DFT results

* amorphous mixed oxide of indium, gallium and zinc in the atomic proportions 1:4:1, O atom (neighbours Ga at 1.86 Å (which has 5 O), Ga at 1.87 Å (5 O), Ga at 1.94 Å (5 O); 2.64 Å from the defect) at an O vacancy (charge 0; the missing O was bonded to 1 In, 1 Ga and 1 Zn; nearest metals In at 2.3 Å, Zn at 2.3 Å, Ga at 2.6 Å, Ga at 2.6 Å and Zn at 3.2 Å), 1 eV broadening, energy scale calibrated to ZnO's measured peak: r2SCAN with a full core hole (remark: not checked against measurements; a learned potential made the glass; it may ionize in a larger cell; includes a lasting rearrangement of the glass) peak cross-section of the O K-edge absorption (1st of 3 peaks) 1.25 Mb, peak cross-section of the O K-edge absorption (2nd of 3 peaks) 0.55 Mb, peak cross-section of the O K-edge absorption (3rd of 3 peaks) 1.14 Mb